Simulation summary

Q: What does PBEsol give for La$_9$CoNi$_2$Bi$_3$ [P$\bar{3}$m1, trigonal] (remark: doubtful: the cell and its end members may not have kept one structure)?
A: The energy of mixing from La3CoBi and La3NiBi in the Pm-3m structure is -0.427 meV/atom.